Simulation summary

At the HSE06 level, Y incorporated on the La sublattice in hexagonal lanthanum sesquioxide (charge +1, spin 1/2, about C1 symmetry, nucleus: La with 7 O at 2.33 to 2.80 Å, 2.8 Å from the atom with the most spin) (remark: the isotropic part lacks core polarization) shows a ¹³⁹La A-tensor principal component (smallest in magnitude) of -13.0 MHz, a middle eigenvalue of the ¹³⁹La hyperfine interaction tensor (ordered by absolute value) of -13.8 MHz and an eigenvalue of the ¹³⁹La hyperfine interaction tensor with the largest absolute value of -15.8 MHz.